DFT results

r²SCAN+rVV10 predicts that Bi₄SSeTe₄ in R3m, #160 (+2% axial strain along [112̄0] at fixed cross-section) has a ⟨d_NN⟩ of 3.027 Å, a shortest S nearest-neighbour distance of 3.015 Å and a longest S–neighbour distance in the first coordination sphere of 3.046 Å.

HSE06 predicts that Fe₅NiRh₄ in P3m1, #156 has a net magnetic moment μ of 1.9 μ_B/atom.